MoCl$_4$·HN(CH$_3$)$_2$ adduct preceding gas-phase protolysis to Mo(N(CH$_3$)$_2$)Cl$_3$ and HCl, triplet by ωB97M-V//ωB97X-D3(BJ) (remark: not checked against measurements) -> H$_{rel}$ (298 K, separated reactants as zero) -123.5 kJ mol⁻¹
an intermediate of the gas-phase ligand exchange Sc(MeCp)3 + AlH3 → ScH(MeCp)2 + AlH2(MeCp), singlet, with both the old and the new bonds by r2SCAN-D4//ωB97X-D3(BJ) (remark: not checked against measurements) -> H$_{rel}$ (298 K, separated reactants as zero) -142.0 kJ mol⁻¹
pre-reactive complex of the abstraction In(CH$_3$)$_3$ + CH$_3$ → In(CH$_2$)(CH$_3$)$_2$ + CH$_4$ in the gas phase, doublet by PBE0-D3(BJ)//ωB97X-D3(BJ) (remark: not checked against measurements) -> H$_{rel}$ (298 K, separated reactants as zero) -19.2 kJ mol⁻¹
an intermediate of the gas-phase silylation Ir(CH2CHCHCH2)Cp + SiH4 → Ir(CH2CHCHCH2)(SiH3) + CpH, singlet, whose only reacting bonds are the old Ir-C and the new Ir-Si by r2SCAN-D4//ωB97X-D3(BJ) (remark: not checked against measurements) -> H$_{rel}$ (298 K, separated reactants as zero) -65.9 kJ mol⁻¹
the reactant complex of the gas-phase ligand exchange Al(CH3CH(CH3)O)(CH3)2 + SiH3N(CH3)2 → Al(N(CH3)2)(CH3)2 + SiH3OCH(CH3)2, singlet by PBE0-D3(BJ)//ωB97X-D3(BJ) (remark: not checked against measurements) -> H$_{rel}$ (298 K, separated reactants as zero) -108.4 kJ mol⁻¹
intermediate in the gas-phase ligand-exchange reaction AlH(CH$_3$)$_2$ + Al(C$_2$H$_5$)$_3$ → Al(C$_2$H$_5$)(CH$_3$)$_2$ + AlH(C$_2$H$_5$)$_2$, singlet, with both the old and the new bonds by PBE0-D3(BJ)//ωB97X-D3(BJ) (remark: not checked against measurements) -> H$_{rel}$ (298 K, separated reactants as zero) -127.5 kJ mol⁻¹
product complex of the gas-phase protolysis Rh(cod)Cp + N2H4 → Rh(NH2NH)(cod) + CpH, singlet; cod: 1,5-cyclooctadiene by PW6B95-D3(BJ)//ωB97X-D3(BJ) (remark: not checked against measurements) -> H$_{rel}$ (298 K, separated reactants as zero) 93.7 kJ mol⁻¹
the reactant complex of the gas-phase reaction Ru(tmm)(CO)2 + C6H5OH → RuH(OC6H5)(tmm)(CO)2, singlet; second reactant: a molecular model of a phenolic hydroxyl; surface modeled: an oxidised carbon mask, or a resist; tmm: trimethylenemethane by PBE0-D3(BJ)//ωB97X-D3(BJ) (remark: not checked against measurements) -> H$_{rel}$ (298 K, separated reactants as zero) -80.4 kJ mol⁻¹